Calculated properties

Pd₅Ga₃ (Pbam, No. 55), compare: mixture
functional: RPBE
electronic band gap from the Hammer–Hansen–Nørskov (RPBE) functional: 0.00 eV